First-principles data

- rhombohedral Hf<sub>2</sub>WAl<sub>3</sub> (R-3m): MACE-MPA-0 (machine-learned potential) enthalpy of formation -0.35 eV atom⁻¹
- (001) orthorhombic CaNiIn<sub>2</sub> surface (Cmcm), 3.8 Å film: AM05 vacuum work function 3.32 eV
- KMgCl3 (P4/mbm), neutral Cl vacancy (2-fold site), 40-atom cell: TASK net spin magnetisation per cell 1 μ_B, largest atomic spin magnetic moment 0.033 μ_B
- CuHg2GaSe4 (I-42m), Sb substituting for Hg, 1 in 8: MACE-MPA-0 (machine-learned potential) energy of substitution 1.14 eV
- Ta4SnC2P (P-6m2), (11-20) surface, 6.5 Å film: GGA-PBEsol specific surface energy 2.57 J/m2
- monoclinic Ni<sub>7</sub>Zn<sub>3</sub> (C2/m): HSE12s (remark: doubtful: the run may have ended in a false, metastable or unconverged electronic or spin state) DOS within ~0.2 eV of E<sub>F</sub> 0.263 states/eV per atom, spin polarisation near the Fermi level -20.46 %
- SrMg<sub>2</sub>PtGa, film with its surfaces parallel to the (100) planes, about 9 Å thick, with Al for the outermost Ga: r²SCAN vacuum work function 3.39 eV
- cubic ScTaRuFe (F-43m): GGA-PBEsol DOS within ~0.2 eV of E<sub>F</sub> 0.248 states/eV per atom, modulus of rigidity (Hill average) 96.97 GPa, aggregate Young's modulus Y (VRH) 251.8 GPa, elastic constant C<sub>11</sub> 387.6 GPa, elastic constant C<sub>12</sub> 118.0 GPa, elastic constant C<sub>44</sub> 77.58 GPa
- triclinic In<sub>4</sub>Ga<sub>4</sub>Se<sub>7</sub>Te (P1), In-site Tl (site 1 of 4), 1 in 8: PET-OMAD-S+D3(BJ) (machine-learned potential) energy of substitution 0.62 eV
- (11-20) hexagonal MgO surface (P6<sub>3</sub>mc), 4.9 Å film: SCAN IP 5.58 eV; vs observed: MgO (Fm-3m): ionisation energy = 6.7 eV (MIES)
- cubic YMnCo<sub>4</sub> (F-43m), Mn-site Fe, 1 in 4: PBEsol+DMFT largest lasting magnetic moment of any d shell in the paramagnetic regime 3.848 μ_B, maximum equal-time d-shell moment 3.949 μ_B
- CdSn4Te5 (I4), (110) surface, 7.0 Å film: r²SCAN mean nearest-neighbour (NN) spacing 2.900 Å, height difference between the highest and lowest nuclei in the film 5.121 Å, smallest interatomic separation 2.836 Å